Within rev-vdW-DF2//r2SCAN+rVV10, the etch step (*O)SiF3 + HF(g) + NH3(g) → *OH + NH3(g) + SiF4(g) (HF breaking the last Si-O back bond, with NH3 as the proton's relay; once the site has reacted with 2 HF) on SiO2(101) (α-cristobalite) with a surface hydroxyl density of 4.9 nm⁻² in the form of single silanols (1.63 nm² cell) (remark: r2SCAN+rVV10 missed its lab check on barriers; a higher saddle may lie on the way; a lower path may exist) is found to have an activation barrier relative to the adsorbed state of 1.01 eV, a transition state energy with respect to the separated reactants of -0.81 eV, a reverse activation energy from an intermediate of 0.43 eV and an overall energy barrier, desorption included (largest energy rise from any state to any later state) of 1.62 eV.
The etch step (*Ge)2(*GeH)Ge(OH) + H2O(g) → (*Ge)2Ge(OH)2 + *GeH2 (H2O breaking the Ge-Ge dimer bond) on Ge(100)-(2×1), with one H on each dimer atom (1.28 nm² cell) was studied in r2SCAN+rVV10 (remark: this method missed its lab check on barriers), where its activation barrier relative to the adsorbed reactants equals 1.24 eV, its TS energy relative to isolated reactants equals 0.73 eV and its backward activation energy Ea,b equals 1.00 eV.